Calculated properties

Within rigid-ion Morse (force field), clinoenstatite (MgSiO3) [P21/c] (+3.6% uniaxial strain along [100], other dimensions held) is found to have an E(ε) − E(0) of 8.616 meV per atom and a longitudinal stress in uniaxial tension (+) or compression (−) of 6.776 GPa.